{"compound": "NbAcO4", "space_group": "Pnma", "method": "r2SCAN+rVV10", "computed band gap E_g [eV]": 3.42}
{"compound": "Ba2CBi", "space_group": "Cc", "method": "r2SCAN+rVV10", "computed minimum direct energy gap [eV]": 1.14}
{"compound": "HgCdNb2O7", "space_group": "Ima2", "method": "HSE06 hybrid DFT", "computed minimum direct energy gap [eV]": 3.42}
{"compound": "GaCo3Ta3SiAs", "space_group": "C2221", "system": "(1 1 1) surface plane, no spin", "method": "r2SCAN meta-GGA", "remark": "may be polar", "surface energy per unit area [J m⁻²]": 2.79}
{"compound": "Re2WTi", "space_group": "Fm-3m", "system": "(2 2 1) surface plane", "method": "DFT (PBEsol)", "electron work function [eV]": 4.33}
{"compound": "CrC", "space_group": "Fm-3m", "method": "r2SCAN meta-GGA", "E_form [eV atom⁻¹]": 0.10}
{"compound": "Sn2GeO6", "space_group": "P42/mnm", "method": "HSE06 hybrid DFT", "computed minimum direct energy gap [eV]": 2.94, "computed band gap with SOC [eV]": 2.94}
{"compound": "Rh4Sc3YTe4", "space_group": "P-43m", "method": "HSE06 hybrid DFT", "computed band gap E_g [eV]": 1.04}
{"compound": "FeTiTaO6", "space_group": "Fdd2", "method": "r2SCAN+U", "mean atomic volume [A^3/atom]": 12.1}
{"compound": "FeLaGe2O7", "space_group": "P3121", "method": "r2SCAN+U", "magnetic moment [μ_B/atom]": 0.00}
{"compound": "ZnCdLiTe3", "space_group": "P-3m1", "system": "(11-22) surface plane", "method": "r2SCAN+rVV10", "surface energy per unit area [J m⁻²]": 0.27}
{"compound": "HgLi2SiO4", "space_group": "Pmn21", "method": "r2SCAN meta-GGA", "magnetic moment [μ_B/atom]": 0.00}
{"compound": "Bi6Cu2ThO8I2Cl6", "space_group": "I4/mmm", "method": "HSE06+D3", "magnetic moment [μ_B/atom]": 0.00}
{"compound": "Cs2Pt4Ge3Si", "space_group": "Amm2", "method": "r2SCAN meta-GGA", "computed band gap E_g [eV]": 0.00}
{"compound": "Hf3ScC3", "space_group": "P2/m", "method": "r2SCAN+rVV10", "E_form [eV atom⁻¹]": -0.92}
{"compound": "calcium ferrite-type In2SrO4", "method": "r2SCANh", "magnetic moment [μ_B/atom]": 0.00}